With HSE06@PBE, we obtain for tetragonal PbSi9 [No. 82] ([110]–[001] shear strain: +5.4%) a calculated smallest direct gap of 1.321 eV.
Calculations on KCaCO3F [P-6m2] (+2% biaxial strain in the (0001) plane) with HSE06@PBE yield a calculated smallest direct gap of 6.125 eV.
Measurements on GaP0.2As0.8 (alloy, F-43m) find a band gap of 1.67 eV (polycrystal, 1e+17 carriers per cm³, 300 K, direct, electroreflectance). Calculations on tetragonal ordered GaP0.2As0.8 [No. 82] (biaxially strained by +1.5% in the (001) plane, cell otherwise fixed) with mBJ yield a calculated smallest direct gap of 1.224 eV.
Calculations on monoclinic AsGaInP [No. 8] (biaxially strained by -0.75% in the (001) plane) with HSE06@PBE yield a calculated smallest direct gap of 0.817 eV.
With HSE06@PBE, we obtain for orthorhombic ordered Sn0.75Si0.25O2 [No. 47] a calculated smallest direct gap of 2.955 eV.
With hybrid DFT (HSE06), we obtain for Sc2Ge2Se5 [P-3m1] a calculated smallest direct gap of 1.197 eV.
With hybrid DFT (HSE06), we obtain for BaSrMoWO8 [I-4] (on the lattice of BaCaMoWO8) a calculated smallest direct gap of 5.549 eV.
In the lab, unstrained CaF2 (fluorite, Fm-3m) shows a smallest direct gap of 11.7 eV (single crystal, Γ15-Γ1 interband transition, above exciton peak, reflection spectra). Calculations on CaF2 [P42/mnm] (+2.4% biaxial strain in the (001) plane) with DFT (PBE) yield a calculated smallest direct gap of 6.705 eV.